Computed values

We ran ωB97M-V//ωB97X-D3(BJ) on gas-phase fragmentation of the CoCl2(C2H4)⁻ anion to Cl⁻ and neutral CoCl(C2H4) (remark: not checked against measurements) and found that its dissociation energy at 0 K is 1.93 eV.

We ran rev-vdW-DF2 on HCl adsorbed on the Ni(111) surface (remark: this method missed its lab check) and found that its adsorption energy (negative if bound) is -0.23 eV.

We ran ωB97M-V/SMD//B3LYP-D4 with 12 explicit outer waters plus a DLPNO-CCSD(T) correction found without them on [IrCl2(H2O)4]⁺(aq) + Cl⁻(aq) ⇌ [IrCl3(H2O)3](aq) + H2O (remark: the same calculation in ωB97M-V/SMD missed its lab check; the method's mean absolute error on like measurements is 2.3 log units) and found that its log10 of the binding constant at 25 °C is 4.7.

We ran rev-vdW-DF2 on AlH(iPr-amd) adsorbed on Al/Co-terminated CoAl(110) (iPr-amd: N,N'-diisopropylacetamidinate) and found that its longest C-N bond length within the adsorbate is 1.46 Å and its Al-H bond length within the adsorbate is 1.95 Å.

We ran BEEF-vdW on rescaled rev-vdW-DF2 geometries on the NbSi2(10-12) slab with one Ta atom substituted at the Nb site 3.3 Å below its Si-terminated surface (remark: the same calculation in rev-vdW-DF2 missed its lab check on pure metals) and found that its substitution energy (Ta taken from solid Ta, Nb returned to solid Nb) is 0.20 eV and its segregation energy (from the like site 4.1 Å deep, negative if this site is favored) is -0.01 eV.

When the (H_i–Sn_Si) defect complex in Si (net spin 1 μB at charge 0 and 0 μB at charge -1) is calculated with HSE06 + one-dimensional multiphonon theory (remark: one charge is never the lowest (negative U); from an extrapolated curve; other routes probably dominate; such values missed their lab check badly, and real capture can be far faster), the direct multiphonon capture cross-section at 450 K (hole capture at charge -1) is 1.2e-21 cm², the direct multiphonon capture coefficient at 300 K (hole capture at charge -1) is 5.1e-16 cm³/s and the activation energy of the capture cross-section near 300 K (hole capture at charge -1) is 0.22 eV.

When the entrance-channel complex of the gas-phase ZrCl4 + N2H4 → Zr(NH2NH)Cl3 + HCl protolysis (singlet) is calculated with ωB97X-D3(BJ), the H-Cl distance (bond that the reaction forms) is 2.80 Å and the H-Cl Mayer bond order (bond that the reaction forms) is 0.00.

When the gas-phase dissociation HfCpCl3 → HfCl3 + Cp is calculated with PBE0-D3(BJ)//ωB97X-D3(BJ) (remark: not checked against measurements), the bond dissociation energy at 0 K is 4.44 eV.

When vanadium-doped 2H-WSe2 (P63/mmc) at a doping level of 3.2×10²⁰ atoms/cm³ (2% W-site substitution) (bulk layered crystal, periodic array of neutral dopants, at the undoped r2SCAN+rVV10 lattice, no spin-orbit coupling) is calculated with r²SCAN on r²SCAN+rVV10 geometries (remark: not checked against measurements; the sampled k-points may miss some valleys), the Fermi level below the valence band edge is 0.169 eV and the Fermi level below the conduction band edge is 1.273 eV.

When the gas-phase reaction Si(OMe)3(StBu) → Si(OMe)3(SH) + Me2C=CH2 is calculated with CCSD(T)//PBE0-D3(BJ) (remark: not checked against measurements), the activation enthalpy at 298 K (one step) is 220.5 kJ/mol.

When Ru diffusion by exchange with a vacancy in N1 Ta1 in P-6m2, #187 (on N's site, paired with a vacancy of N) is calculated with PBEsol on r²SCAN geometries (remark: the same calculation in r2SCAN missed its lab check; may not be converged with the cell's size), the activation energy of diffusion at a fixed vacancy concentration is 1.48 eV.

We ran LAK with a full core hole on r²SCAN geometries on an O atom (neighbours Ga at 1.85 Å (which has 4 O), Zn at 1.94 Å (4 O), Zn at 1.99 Å (5 O)) in amorphous phase of In-Ga-Zn-O with 5:1:6 cation stoichiometry (defect-free, quenched sample 2, 1 eV broadening, energy scale calibrated to ZnO's measured peak) (remark: not checked against measurements; a learned potential made the glass) and found that its peak cross-section of the O K-edge absorption (1st of 2 peaks) is 1.40 Mb and its peak cross-section of the O K-edge absorption (2nd of 2 peaks) is 0.70 Mb.

We ran HSE06//r²SCAN+rVV10 on the reaction O(surface) + 2 HF(g) → 2 F(surface) + H2O(g) on initially bare α-MoO3(010), after replacing 5.4 O per nm² by 2 F each (1.29 nm² cell) (remark: not checked against measurements; a rebuilt layer, which a real surface needn't reach; the slab may be too thin) and found that its mean reaction energy (from zero up to this coverage) is -0.33 eV and its mean reaction energy (from 3.1 per nm² up to this coverage) is -0.37 eV.

When gaseous [AlMe2(OiPr)]2 (name: isopropoxodimethylaluminium dimer) is calculated with ωB97M-V without VV10//ωB97X-D3(BJ), the dipole moment is 0.09 D.

We ran r²SCAN ΔSCF on a Ga atom (neighbours O at 1.82, 1.84 and 1.86 Å; H at 1.60 Å; nearest metal Ga at 3.09 Å; 1.6 Å from the defect) at an O vacancy holding one H (charge +1; as H on metal; the missing O was bonded to 2 In and 1 Ga; nearest metals Ga at 1.8 Å, In at 2.3 Å, In at 2.4 Å, Ga at 3.3 Å and In at 3.4 Å) in a-InGaZnO4 (low density, 5.24 g/cc) (remark: not checked against measurements; a learned potential made the glass; without the cell's charged background, about 0.2 eV higher per unit of positive charge) and found that its core-level Ga 2p binding-energy shift (relative to its element's mean in the defect-free film) is 0.03 eV.

We ran r²SCAN+rVV10 on one Se atom on free-standing pristine hexagonal bilayer SiO2 (at the transition state for passing through) and found that its theoretical gap between the filled and empty levels at Γ (in a periodic sheet of 84 atoms) is 1.62 eV.

When B-substituted wurtzite Ga0.75Sc0.25N (16.7% cation-site substitution) (stress-free, one quasi-random Ga28Sc12B8N48 cell) is calculated with r²SCAN+rVV10, the mean Bader charge of Ga is 1.63 e, the mean Bader charge of B is 2.21 e, the mean Bader charge of Sc is 1.88 e and the mean Bader charge of N is -1.79 e.

We ran r²SCAN+rVV10 on Sc-substituted wurtzite GaN (33.3% cation-site substitution) (stress-free, one quasi-random Ga32Sc16N48 cell) and found that its density is 5.123 g/cm³, its effective polar phonon frequency (perpendicular to c) is 540 cm-1 and its effective polar phonon frequency (along c) is 468 cm-1.

We ran HSE06 on C_O in O6 Pb2 Ti1 Zr1 in R3m, #160 (on the 9b site with 1 Zr + 1 Ti + 1 Pb neighbours at a mean 2.19 Å) and found that its distance from the C atom to its nearest neighbour, O (charge +6) is 1.27 Å, its displacement of the C atom from the lattice site (charge +6) is 2.12 Å, its distance from the C atom to its nearest neighbour, O (charge +4) is 1.26 Å, its displacement of the C atom from the lattice site (charge +4) is 1.27 Å, its distance from the C atom to its nearest neighbour, Ti (charge -2) is 1.97 Å and its displacement of the C atom from the lattice site (charge -2) is 0.10 Å.

We ran r²SCAN + dilute-defect thermodynamics on Si_Ni antisite paired with an Ni interstitial in Ni1 Si2 in Fm-3m, #225 (lowest such form found) (remark: not checked against measurements; which defect holds an off-stoichiometry is unsure) and found that its effective (Arrhenius) formation energy at 300 °C (stoichiometric crystal) is 3.69 eV, its effective (Arrhenius) formation energy at 300 °C (0.2 at.% excess Ni) is 4.14 eV and its effective (Arrhenius) formation energy at 300 °C (0.2 at.% excess Si) is 3.40 eV.

We ran rev-vdW-DF2 on Ni(acac)2 adsorbed on Ni/Si-terminated NiSi(111) precovered with 2.6 H per nm² (1.54 nm² cell, acac: acetylacetonate) and found that its shortest bond from adsorbate Ni to surface Si is 2.37 Å, its shortest bond from adsorbate C to surface Si is 2.05 Å, its shortest bond from adsorbate O to surface Si is 1.73 Å, its longest C-C bond length within the adsorbate is 1.53 Å, its longest Ni-O bond length within the adsorbate is 2.13 Å and its longest C-O bond length within the adsorbate is 1.46 Å.

When gaseous PtBr4 (name: platinum tetrabromide) is calculated with binary-encounter-Bethe (BEB) theory on Hartree-Fock orbitals with an ωB97M-V threshold (remark: not checked against measurements; Hartree-Fock's electronic state may differ from DFT's; a ground state's spin is unsure), the total electron-impact ionization cross section at 70 eV is 19.8 Å², the total electron-impact ionization cross section at 100 eV is 18.9 Å², the total electron-impact ionization cross section at 200 eV is 14.6 Å², the total electron-impact ionization cross section at 500 eV is 8.38 Å² and the total electron-impact ionization cross section at 1000 eV is 5.04 Å².

When polar orthorhombic (Pca21) HfO2 with Y on 6.25% of the cation sites and F on 3.12% of the anion sites (stress-free, one quasi-random Hf30Y2O62F2 cell, single domain, axis 1 the long one and 3 along the polarization as counted from fluorite) is calculated with HSE06 (remark: not checked against measurements), the piezoelectric constant e33 is -1.25 C/m², the piezoelectric constant e31 is -1.80 C/m², the piezoelectric constant e32 is -1.38 C/m², the piezoelectric constant e15 is -0.32 C/m² and the piezoelectric constant e24 is 0.51 C/m².

We ran transition-state theory on r²SCAN+rVV10 on MoOF4 adsorbed on a full inhibitor layer of acetic acid (bound by AcOH → C2H3O2* + ½ H2; 5.6 per nm²) on clean (100)-oriented TiN surface (1.78 nm² cell) (remark: not checked against measurements; each molecule is taken to wait as the bound ion; its electronic state is in doubt; the adsorbed precursor is ionized, so this holds only at about one per cell; with estimated vibrations) and found that its Arrhenius activation energy of molecular desorption (400 °C) is 1.23 eV, its log10 of the prefactor of molecular desorption in s⁻¹ (400 °C) is 15.9, its log10 of the rate constant of molecular desorption in s⁻¹ (250 °C) is 4.0, its log10 of the rate constant of molecular desorption in s⁻¹ (400 °C) is 6.7 and its log10 of the rate constant of molecular desorption in s⁻¹ (550 °C) is 8.3.